Relaxed structures from a DFT study of Sn on Zn's site at the perfect basal screw dislocation in ZnO (P63mc)

They can include metastable forms and reference structures, such as a clean host or a free molecule. Learned potentials proposed many of the starting structures, and made any amorphous part.

The defect in the perfect supercell (O288SnZn287, charge +2), relaxed in r2SCAN:
576
Lattice="16.8108 -15.6338 0 16.8108 15.6338 0 0 0 12.941" pbc="T T T"
O 18.679 -13.889 -0.001
Zn 14.926 -13.011 0
O 14.956 -11.052 0
O 20.525 -11.104 0
Zn 13.082 -10.424 0
Zn 18.678 -10.413 0
O 13.091 -8.453 0.001
O 18.677 -8.455 0
O 24.264 -8.453 0
Zn 9.365 -7.836 0.001
Zn 14.957 -7.821 0
Zn 20.542 -7.805 0
O 9.36 -5.857 0
O 26.134 -5.851 0
O 14.958 -5.847 0.001
O 20.542 -5.837 0
Zn 7.501 -5.238 0
Zn 13.092 -5.218 0
Zn 18.679 -5.196 0
Zn 24.266 -5.217 0
O 7.482 -3.256 0
O 29.872 -3.252 0.001
O 13.085 -3.241 0
O 18.677 -3.223 0.001
O 24.27 -3.24 0.001
Zn 3.854 -2.68 0
Zn 9.362 -2.626 0
Zn 14.951 -2.6 0.001
Zn 20.543 -2.594 0.001
Zn 26.135 -2.62 0.001
O 3.843 -0.584 -0.001
O 9.353 -0.649 0
O 14.949 -0.621 0
O 20.545 -0.615 0
O 26.15 -0.641 0
O 31.763 -0.646 0
Sn 1.869 -0.311 0
Zn 7.502 -0.014 0
Zn 13.08 -0.007 0
Zn 18.68 0.017 0
Zn 24.281 -0.006 0
Zn 29.858 -0.018 0
O 7.459 1.958 -0.001
O 13.068 1.973 0
O 18.679 2 0
O 24.291 1.973 0
O 29.893 1.954 0
Zn 3.761 2.577 -0.001
Zn 9.337 2.592 -0.001
Zn 14.934 2.602 0
Zn 20.546 2.623 0
Zn 26.159 2.591 0
O 9.322 4.566 0
O 14.929 4.586 0
O 20.543 4.616 0
O 26.168 4.57 0
Zn 7.463 5.21 -0.001
Zn 13.054 5.194 0
Zn 18.68 5.245 0
Zn 24.302 5.195 0
O 13.054 7.176 0
O 24.302 7.178 0.001
O 18.681 7.272 0
Zn 9.32 7.806 0
Zn 14.913 7.793 0
Zn 20.601 7.775 0
O 14.926 9.781 0
O 20.569 9.815 0
Zn 18.68 10.03 0
Zn 13.042 10.398 0
Zn 14.909 13.006 0
O 18.682 13.111 0
O 15.873 -13.659 1.613
Zn 17.734 -13.056 1.638
O 12.16 -11.068 1.617
O 17.758 -11.104 1.603
Zn 15.89 -10.428 1.619
Zn 21.47 -10.428 1.611
O 10.294 -8.461 1.618
O 15.891 -8.46 1.617
O 21.465 -8.46 1.612
Zn 12.16 -7.825 1.619
Zn 17.749 -7.804 1.617
Zn 23.333 -7.821 1.617
O 6.558 -5.855 1.619
O 12.16 -5.849 1.618
O 17.751 -5.836 1.617
O 23.335 -5.847 1.617
Zn 10.296 -5.229 1.619
Zn 15.884 -5.205 1.617
Zn 21.472 -5.205 1.619
Zn 27.062 -5.228 1.619
O 4.688 -3.251 1.632
O 10.285 -3.251 1.618
O 15.882 -3.23 1.617
O 21.473 -3.229 1.617
O 27.07 -3.25 1.618
Zn 6.584 -2.636 1.628
Zn 12.155 -2.617 1.618
Zn 17.747 -2.593 1.618
Zn 23.339 -2.606 1.618
Zn 28.929 -2.629 1.621
O 6.571 -0.658 1.622
O 28.953 -0.65 1.619
O 12.148 -0.638 1.618
O 17.747 -0.614 1.616
O 23.346 -0.627 1.617
Zn 10.286 -0.016 1.619
Zn 15.881 0.009 1.618
Zn 21.48 0.009 1.616
Zn 27.076 -0.016 1.619
O 4.665 1.974 1.627
O 10.262 1.961 1.617
O 15.878 1.992 1.617
O 21.483 1.992 1.613
O 27.094 1.961 1.618
Zn 6.553 2.61 1.619
Zn 12.132 2.592 1.618
Zn 17.743 2.623 1.615
Zn 23.356 2.598 1.617
Zn 28.954 2.593 1.619
O 6.523 4.575 1.614
O 12.124 4.571 1.618
O 17.744 4.616 1.611
O 23.361 4.58 1.618
Zn 10.256 5.196 1.618
Zn 15.86 5.198 1.619
Zn 21.497 5.198 1.624
Zn 27.101 5.195 1.619
O 10.251 7.173 1.617
O 15.859 7.19 1.62
O 21.5 7.19 1.625
Zn 12.115 7.796 1.619
Zn 23.382 7.794 1.623
O 12.123 9.776 1.618
O 17.73 9.814 1.632
Zn 15.829 10.39 1.624
Zn 21.518 10.391 1.647
O 15.855 12.382 1.619
O 0.878 -0.586 1.707
Zn 4.767 0.027 1.704
Zn 32.56 0.028 1.653
Zn 17.715 7.773 1.658
Zn 17.685 12.951 1.712
O 18.687 -13.66 3.24
O 14.959 -11.059 3.235
O 20.541 -11.052 3.234
Zn 13.086 -10.429 3.235
Zn 18.673 -10.425 3.23
O 13.092 -8.456 3.235
O 18.674 -8.458 3.23
O 24.262 -8.457 3.235
Zn 9.365 -7.838 3.238
Zn 14.956 -7.819 3.233
Zn 20.54 -7.817 3.232
O 9.361 -5.858 3.236
O 26.133 -5.854 3.235
O 14.957 -5.845 3.234
O 20.542 -5.844 3.233
Zn 7.501 -5.24 3.244
Zn 13.091 -5.218 3.236
Zn 18.68 -5.201 3.235
Zn 24.267 -5.218 3.234
O 7.489 -3.259 3.243
O 29.866 -3.26 3.237
O 13.085 -3.241 3.236
O 18.677 -3.226 3.234
O 24.27 -3.24 3.235
Zn 9.364 -2.628 3.24
Zn 14.951 -2.603 3.235
Zn 20.543 -2.595 3.235
Zn 26.135 -2.62 3.237
O 9.354 -0.65 3.238
O 3.729 -0.647 3.225
O 14.948 -0.625 3.233
O 20.546 -0.617 3.233
O 26.148 -0.642 3.234
Zn 13.08 -0.008 3.236
Zn 18.679 0.011 3.233
Zn 24.279 -0.008 3.235
O 7.461 1.956 3.235
O 13.068 1.971 3.235
O 18.677 1.995 3.231
O 24.289 1.971 3.234
O 29.895 1.956 3.235
Zn 9.336 2.592 3.236
Zn 14.935 2.598 3.236
Zn 20.55 2.604 3.236
Zn 26.157 2.591 3.235
O 9.32 4.566 3.234
O 14.931 4.581 3.236
O 20.551 4.589 3.236
O 26.168 4.568 3.235
Zn 7.458 5.205 3.237
Zn 13.057 5.192 3.236
Zn 18.683 5.197 3.243
Zn 24.301 5.193 3.238
O 13.054 7.174 3.236
O 18.685 7.191 3.243
O 24.304 7.175 3.24
Zn 9.319 7.803 3.235
Zn 14.914 7.792 3.247
Zn 20.561 7.792 3.246
O 14.924 9.778 3.241
O 20.552 9.781 3.238
Zn 13.044 10.393 3.241
O 18.69 12.38 3.247
Zn 14.935 -13.023 3.25
Zn 3.753 -2.629 3.253
O 31.73 -0.66 3.257
Zn 7.504 -0.017 3.252
Zn 29.851 -0.017 3.25
Zn 3.746 2.623 3.253
Zn 18.692 10.388 3.268
Zn 14.906 12.995 3.258
Zn 1.896 0.027 3.351
O 15.884 -13.678 4.851
Zn 17.738 -13.019 4.866
O 12.16 -11.068 4.852
O 17.748 -11.057 4.851
Zn 15.88 -10.417 4.857
Zn 21.475 -10.419 4.857
O 10.295 -8.462 4.854
O 15.885 -8.449 4.853
O 21.468 -8.45 4.852
Zn 12.161 -7.828 4.854
Zn 17.75 -7.812 4.851
Zn 23.336 -7.819 4.853
O 6.55 -5.858 4.854
O 12.161 -5.852 4.854
O 17.752 -5.84 4.851
O 23.336 -5.845 4.852
Zn 10.296 -5.23 4.855
Zn 15.885 -5.208 4.852
Zn 21.471 -5.208 4.851
Zn 27.06 -5.231 4.854
O 4.681 -3.256 4.854
O 10.288 -3.252 4.856
O 27.068 -3.253 4.854
O 15.882 -3.232 4.852
O 21.471 -3.232 4.851
Zn 6.558 -2.633 4.857
Zn 12.156 -2.617 4.854
Zn 17.748 -2.598 4.853
Zn 23.339 -2.61 4.853
Zn 28.928 -2.632 4.859
O 0.915 -0.664 4.869
O 6.537 -0.654 4.85
O 28.938 -0.654 4.86
O 12.148 -0.639 4.854
O 17.749 -0.619 4.851
O 23.346 -0.631 4.851
Zn 4.684 -0.021 4.869
Zn 10.286 -0.016 4.858
Zn 15.88 -0.001 4.853
Zn 21.479 -0.001 4.853
Zn 27.069 -0.016 4.856
Zn 32.667 -0.015 4.867
O 4.664 1.95 4.854
O 10.264 1.961 4.853
O 15.873 1.98 4.853
O 21.484 1.98 4.852
O 27.093 1.961 4.853
Zn 6.537 2.593 4.855
Zn 12.133 2.591 4.853
Zn 17.741 2.601 4.854
Zn 23.355 2.594 4.853
Zn 28.955 2.592 4.855
O 6.523 4.564 4.852
O 12.123 4.57 4.853
O 17.74 4.585 4.853
O 23.361 4.575 4.853
Zn 10.255 5.193 4.853
Zn 15.867 5.194 4.855
Zn 21.495 5.194 4.857
Zn 27.101 5.194 4.854
O 10.25 7.171 4.853
O 15.869 7.179 4.853
O 21.496 7.179 4.856
Zn 12.115 7.793 4.856
Zn 17.734 7.79 4.865
Zn 23.37 7.793 4.856
O 12.12 9.772 4.856
O 17.734 9.777 4.856
Zn 15.859 10.39 4.859
Zn 21.501 10.393 4.862
O 15.873 12.374 4.853
Zn 17.733 12.991 4.876
O 18.678 -13.679 6.47
Zn 14.943 -13.039 6.471
O 14.956 -11.069 6.471
O 20.541 -11.067 6.47
Zn 13.086 -10.433 6.471
Zn 18.681 -10.415 6.471
O 13.093 -8.459 6.471
O 24.261 -8.46 6.47
O 18.677 -8.448 6.471
Zn 9.363 -7.838 6.471
Zn 14.955 -7.814 6.471
Zn 20.542 -7.808 6.47
O 9.357 -5.859 6.471
O 26.131 -5.856 6.471
O 14.958 -5.841 6.471
O 20.543 -5.837 6.471
Zn 7.495 -5.238 6.471
Zn 13.091 -5.218 6.471
Zn 18.677 -5.204 6.471
Zn 24.265 -5.218 6.471
O 7.485 -3.257 6.47
O 29.876 -3.259 6.471
O 13.086 -3.241 6.471
O 18.676 -3.228 6.471
O 24.268 -3.241 6.471
Zn 3.746 -2.637 6.47
Zn 9.357 -2.627 6.471
Zn 14.953 -2.608 6.471
Zn 20.543 -2.603 6.471
Zn 26.133 -2.621 6.471
O 3.727 -0.656 6.47
O 31.74 -0.659 6.471
O 9.341 -0.648 6.47
O 14.949 -0.629 6.471
O 20.548 -0.623 6.471
O 26.142 -0.643 6.471
Zn 1.866 -0.015 6.47
Zn 7.481 -0.022 6.47
Zn 13.083 -0.009 6.471
Zn 18.68 0.002 6.471
Zn 24.274 -0.009 6.471
Zn 29.869 -0.02 6.471
O 7.462 1.953 6.47
O 13.068 1.969 6.47
O 18.679 1.984 6.471
O 24.289 1.97 6.471
O 29.895 1.955 6.471
Zn 3.737 2.599 6.47
Zn 9.333 2.589 6.47
Zn 14.936 2.596 6.471
Zn 20.549 2.598 6.471
Zn 26.156 2.59 6.471
O 9.321 4.564 6.47
O 14.931 4.578 6.471
O 20.551 4.581 6.471
O 26.168 4.568 6.471
Zn 7.458 5.2 6.47
Zn 13.058 5.191 6.47
Zn 18.682 5.194 6.471
Zn 24.3 5.193 6.471
O 13.058 7.172 6.47
O 18.685 7.18 6.471
O 24.303 7.173 6.471
Zn 9.318 7.801 6.47
Zn 14.922 7.79 6.47
Zn 20.557 7.791 6.471
O 14.925 9.773 6.471
O 20.55 9.777 6.471
Zn 13.052 10.394 6.471
Zn 18.682 10.384 6.471
O 18.689 12.369 6.47
Zn 14.924 12.997 6.471
O 15.885 -13.678 8.09
Zn 17.738 -13.019 8.074
O 12.16 -11.068 8.09
O 17.749 -11.057 8.089
Zn 15.88 -10.417 8.084
Zn 21.475 -10.419 8.084
O 10.295 -8.463 8.088
O 15.885 -8.449 8.089
O 21.468 -8.45 8.088
Zn 12.161 -7.828 8.088
Zn 17.75 -7.813 8.09
Zn 23.336 -7.819 8.087
O 6.55 -5.858 8.088
O 12.161 -5.852 8.088
O 17.752 -5.84 8.09
O 23.336 -5.845 8.089
Zn 10.296 -5.231 8.086
Zn 15.885 -5.208 8.09
Zn 21.471 -5.208 8.091
Zn 27.06 -5.231 8.087
O 4.681 -3.256 8.086
O 10.288 -3.252 8.085
O 27.067 -3.253 8.088
O 15.882 -3.232 8.091
O 21.471 -3.232 8.091
Zn 6.558 -2.634 8.083
Zn 12.156 -2.617 8.088
Zn 17.748 -2.598 8.09
Zn 23.339 -2.61 8.09
Zn 28.928 -2.632 8.083
O 0.915 -0.664 8.071
O 6.537 -0.654 8.09
O 28.938 -0.654 8.082
O 12.148 -0.639 8.087
O 17.749 -0.619 8.091
O 23.346 -0.631 8.09
Zn 4.684 -0.021 8.072
Zn 10.286 -0.016 8.083
Zn 15.88 -0.001 8.089
Zn 21.479 -0.001 8.089
Zn 27.069 -0.016 8.086
Zn 32.667 -0.016 8.074
O 4.664 1.95 8.086
O 10.264 1.96 8.087
O 15.873 1.98 8.089
O 21.484 1.98 8.09
O 27.093 1.961 8.088
Zn 6.537 2.593 8.084
Zn 12.133 2.591 8.087
Zn 17.741 2.601 8.088
Zn 23.355 2.594 8.088
Zn 28.955 2.592 8.086
O 6.523 4.564 8.088
O 12.123 4.57 8.088
O 17.74 4.586 8.088
O 23.361 4.575 8.088
Zn 10.255 5.193 8.087
Zn 15.867 5.194 8.086
Zn 21.495 5.194 8.085
Zn 27.101 5.194 8.088
O 10.25 7.171 8.088
O 15.868 7.179 8.088
O 21.496 7.179 8.086
Zn 12.115 7.793 8.085
Zn 17.734 7.79 8.077
Zn 23.37 7.793 8.085
O 12.12 9.773 8.086
O 17.734 9.777 8.085
Zn 15.859 10.39 8.082
Zn 21.501 10.393 8.079
O 15.873 12.374 8.089
Zn 17.733 12.991 8.065
Zn 1.896 0.027 9.589
O 18.687 -13.66 9.7
Zn 14.936 -13.023 9.691
O 14.959 -11.059 9.706
O 20.541 -11.052 9.706
Zn 13.086 -10.429 9.707
Zn 18.673 -10.425 9.711
O 13.092 -8.457 9.707
O 18.674 -8.458 9.711
O 24.262 -8.457 9.706
Zn 9.366 -7.838 9.704
Zn 14.956 -7.819 9.709
Zn 20.541 -7.817 9.708
O 9.361 -5.858 9.705
O 26.133 -5.854 9.706
O 14.957 -5.845 9.708
O 20.542 -5.844 9.708
Zn 7.501 -5.24 9.698
Zn 13.091 -5.218 9.706
Zn 18.68 -5.201 9.707
Zn 24.267 -5.218 9.707
O 7.489 -3.259 9.697
O 29.866 -3.26 9.705
O 13.085 -3.241 9.706
O 18.677 -3.226 9.708
O 24.27 -3.24 9.708
Zn 3.753 -2.629 9.688
Zn 9.364 -2.628 9.701
Zn 14.951 -2.603 9.707
Zn 20.543 -2.595 9.708
Zn 26.135 -2.62 9.705
O 9.354 -0.65 9.703
O 31.73 -0.66 9.684
O 3.73 -0.647 9.715
O 14.948 -0.625 9.708
O 20.546 -0.617 9.709
O 26.148 -0.642 9.707
Zn 7.504 -0.017 9.688
Zn 13.08 -0.008 9.705
Zn 18.679 0.012 9.709
Zn 24.279 -0.008 9.707
Zn 29.851 -0.017 9.691
O 7.461 1.956 9.705
O 13.068 1.971 9.706
O 18.677 1.995 9.711
O 24.289 1.971 9.707
O 29.895 1.956 9.706
Zn 3.747 2.623 9.687
Zn 9.336 2.591 9.703
Zn 14.935 2.598 9.705
Zn 20.55 2.604 9.706
Zn 26.157 2.59 9.706
O 9.32 4.566 9.706
O 14.931 4.581 9.706
O 20.551 4.589 9.705
O 26.168 4.568 9.706
Zn 7.458 5.205 9.703
Zn 13.057 5.192 9.704
Zn 18.683 5.198 9.699
Zn 24.301 5.193 9.704
O 13.054 7.174 9.705
O 18.685 7.191 9.698
O 24.304 7.175 9.702
Zn 9.319 7.803 9.705
Zn 14.914 7.792 9.694
Zn 20.561 7.792 9.695
O 14.924 9.778 9.7
O 20.552 9.781 9.703
Zn 13.044 10.393 9.701
Zn 18.693 10.388 9.673
O 18.69 12.38 9.694
Zn 14.906 12.995 9.684
O 0.879 -0.586 11.233
Zn 4.767 0.027 11.235
Zn 17.685 12.951 11.229
O 15.873 -13.659 11.328
Zn 17.734 -13.056 11.302
O 12.16 -11.068 11.324
O 17.758 -11.104 11.338
Zn 15.89 -10.428 11.323
Zn 21.47 -10.428 11.329
O 10.294 -8.461 11.324
O 15.891 -8.46 11.324
O 21.465 -8.46 11.328
Zn 12.16 -7.825 11.323
Zn 17.749 -7.805 11.324
Zn 23.333 -7.821 11.323
O 6.558 -5.855 11.322
O 12.16 -5.849 11.324
O 17.751 -5.836 11.325
O 23.335 -5.847 11.324
Zn 10.296 -5.229 11.323
Zn 15.884 -5.205 11.325
Zn 21.472 -5.205 11.323
Zn 27.062 -5.228 11.322
O 4.688 -3.251 11.309
O 10.285 -3.251 11.323
O 15.882 -3.23 11.325
O 21.473 -3.229 11.325
O 27.07 -3.25 11.324
Zn 6.584 -2.636 11.312
Zn 12.155 -2.617 11.324
Zn 17.747 -2.593 11.325
Zn 23.339 -2.606 11.325
Zn 28.929 -2.629 11.321
O 6.571 -0.658 11.318
O 28.953 -0.65 11.322
O 12.148 -0.638 11.324
O 17.747 -0.614 11.326
O 23.346 -0.627 11.325
Zn 10.286 -0.016 11.321
Zn 15.881 0.009 11.324
Zn 21.48 0.009 11.326
Zn 27.076 -0.016 11.323
Zn 32.561 0.028 11.288
O 4.665 1.974 11.313
O 10.262 1.961 11.322
O 15.878 1.992 11.324
O 21.483 1.992 11.328
O 27.094 1.961 11.323
Zn 6.553 2.61 11.32
Zn 12.132 2.592 11.323
Zn 17.743 2.623 11.326
Zn 23.356 2.598 11.324
Zn 28.954 2.593 11.322
O 6.523 4.575 11.326
O 12.124 4.571 11.323
O 17.744 4.616 11.331
O 23.361 4.58 11.324
Zn 10.256 5.196 11.322
Zn 15.86 5.198 11.322
Zn 21.497 5.198 11.318
Zn 27.101 5.195 11.323
O 10.251 7.173 11.323
O 15.859 7.19 11.321
O 21.5 7.19 11.316
Zn 12.115 7.796 11.322
Zn 17.715 7.774 11.283
Zn 23.382 7.794 11.319
O 12.123 9.776 11.323
O 17.73 9.814 11.309
Zn 15.829 10.39 11.317
Zn 21.518 10.391 11.294
O 15.855 12.382 11.323
